Simulation summary

With transition-state theory on optB88-vdW//r²SCAN+rVV10, we obtain for dichlorobis(cyclopentadienyl)hafnium adsorbed on a full inhibitor layer of (dimethylamino)trimethylsilane (bound by SiMe3(NMe2) + H* → SiC3H9* + C2H7N; 2.8 per nm²) on a-SiO$_2$ with an OH site density of 4.1 sites/nm² (1.45 nm² surface unit cell) (remark: not checked against measurements; one patch of a glass that a learned potential made; the slab has a lower form; with estimated vibrations) an Arrhenius E$_{des}$ for intact molecular desorption at 250 °C of 0.73 eV, a log10 of the molecular desorption rate constant in s⁻¹ at 150 °C of 8.9, a log10 of the molecular desorption rate constant in s⁻¹ at 250 °C of 10.6 and a log10 of the molecular desorption rate constant in s⁻¹ at 350 °C of 11.7.